First-principles data

[r²SCAN on HSE06 geometries] wurtzite AlN (#186), Li(Al)–Ti(Al), charge -2, spin 1/2, about Cs symmetry, nucleus: N with 3 Al at 1.86 to 1.87 Å and 1 Ti at 2.16 Å, 2.16 Å from the atom with the most spin: ¹⁴N nuclear quadrupole coupling constant = 0.17 MHz, net unpaired spin inside the atomic Voronoi polyhedron = 0.030 electrons
[r²SCAN on HSE06 geometries] hexagonal GaN, point defect Cr(Ga), charge -1, spin 2, about C3v symmetry, nucleus: N with 3 Ga at 1.89 to 1.91 Å and 1 Cr at 2.10 Å, 2.1 Å from the atom with the most spin, mean of 3 alike: ¹⁴N nuclear quadrupole coupling constant = -1.59 MHz, net unpaired spin inside the atomic Voronoi polyhedron = 0.051 electrons